First-principles data

PBEsol+DMFT predicts that SrRh2Zn2 [I4/mmm] has a largest lasting moment of a d shell in the paramagnet of 0.058 μB, a largest instantaneous moment of a d shell of 1.020 μB and a mass enhancement of the quasiparticles of 1.125.

AM05 gives Ca2Pt2GaSn3 [Cm] a density of states within about 0.4 eV of the Fermi level of 0.345 states/eV per atom.

hybrid DFT (HSE06) gives a (001) slab of intermetallic SrMgZn (film thickness ~8 Å, plane indexed on the ordered lattice, Eu replacing the outermost Sr atoms) a work function of 2.29 eV.

hybrid DFT (HSE06) predicts that a (100) slab of intermetallic SrAu4ZnIn (thickness ≈ 7 Å, Pt substituted for the outermost Au) has a work function of 3.78 eV.

MS2 predicts that the Pb(Li) defect in half-Heusler lithium magnesium nitride (1/16 substitution) (remark: doubtful: the moment doesn't fit the electron count, so bands are partly filled on this k-mesh) has a net spin moment of the cell of 0.778 μB and a largest spin moment on one atom of 0.067 μB.

rev-vdW-DF2 gives a sheet of 1T-HfSe2 [P-3m1] (1 layer) a formation energy of -1.26 eV per atom.

HSE06+D3 gives a sheet of WMoS4 [Pc] (1 layer) an ionization potential of 6.22 eV.

DFT-PBEsol gives intermetallic Fe5PtPd2Ni2 [P4mm, no. 99] a lattice constant a of 2.618 Å and a lattice constant c of 18.00 Å.

DFT-PBEsol predicts that a (010) slab of intermetallic Au4CuGa (approximately 11 Å in thickness, {001}-oriented in the parent tetragonal frame, platinum in place of the outermost gold) has a work function of 5.61 eV.

vdW-DF-C09 predicts that zinc molybdenum oxide (Zn2Mo3O8) [P63mc, no. 186] (remark: doubtful: it includes the strain energy of another functional's geometry) has a formation energy of -1.98 eV per atom.

HISS predicts that intermetallic YRuCo2Ga4 [R-3m, no. 166] has a density of states within about 0.4 eV of the Fermi level of 0.314 states/eV per atom.

PET-MAD-S 1.6 (machine-learned potential) predicts that Cu5AuAg2In6Sn2 [Fmm2] has a formation energy of 0.03 eV per atom.

mBEEF predicts that magnesium vanadium oxide (MgVO3) [Cmcm, no. 63] (remark: doubtful) has a calculated widest gap near the Fermi level of 1.946 eV.

AM05 gives a (100) slab of intermetallic Ca2Cu2Ga (thickness: approx. 8 Å) a work function of 2.62 eV.

DFT (r2SCAN) predicts that the (11-20) surface of HfZr2TiN4 [P-6m2] (6.2 Å film) has a density of states within about 0.2 eV of the Fermi level of 0.476 states/eV per atom.

DFT (LDA) predicts that yttrium silicide (Y5Si3) [P63/mcm, no. 193] has a density of states within about 0.4 eV of the Fermi level of 0.682 states/eV per atom.